{"compound": "ordered Sn₀.₀₆₂₅Ge₀.₆₈₇₅Si₀.₂₅", "space_group": "P1", "system": "neutral silicon vacancy (site 1 of 4), simulation box of 32 atoms", "method": "DFT (r2SCAN)", "theoretical energy of the lowest unoccupied state relative to the highest occupied state [eV]": 0.000}
{"compound": "Sc₅Co₄Pd", "space_group": "P4/mmm", "method": "BEEF-vdW", "remark": "doubtful: it includes the strain energy of another functional's geometry", "heat of formation [eV/atom]": -0.5}
{"compound": "Ag₂CdSiSeTe₃", "space_group": "Cm", "method": "PET-OMat-S+D3(BJ) (machine-learned potential)", "Voigt–Reuss–Hill shear modulus [GPa]": 11.99, "VRH-averaged elastic modulus E [GPa]": 31.77, "Poisson's ratio (Hill)": 0.325, "aggregate compressional wave velocity V_P [km s⁻¹]": 2.820, "aggregate shear-wave velocity V_S [km s⁻¹]": 1.436, "Debye temperature from elastic constants [K]": 155.6}
{"compound": "TaNbMoP₃", "space_group": "Amm2", "system": "(010)-oriented surface, 4.9 Å thick film", "method": "DFT (r2SCAN)", "average nearest-neighbor distance [angstrom]": 2.460, "height difference between the highest and lowest nuclei in the film [angstrom]": 3.775, "smallest interatomic separation [angstrom]": 2.267}
{"compound": "IrNiO₄", "system": "(010)-oriented film, ~12 Å thick ({110} of the parent tetragonal lattice), outermost O replaced by N", "method": "hybrid DFT (HSE06)", "remark": "doubtful", "work function Φ [eV]": 6.0}
{"compound": "SnF₃", "space_group": "Fm3̄m", "method": "hybrid DFT (HSE06)", "theoretical VBM–CBM gap [eV]": 4.3}
{"compound": "Mo₂CoNi", "space_group": "I4/mmm", "system": "neutral boron interstitial, 32-atom supercell, referenced to the pure elements", "method": "hybrid DFT (HSE06)", "remark": "doubtful: it includes the strain energy of another functional's geometry", "energy of formation [eV]": 0.2}
{"compound": "CsO₃Cl", "space_group": "R3m", "method": "DFT (LDA)", "remark": "doubtful: it includes the strain energy of another functional's geometry", "heat of formation [eV/atom]": -1.1, "experimental value": "formation enthalpy = -94.6 kcal/mol (298 K)"}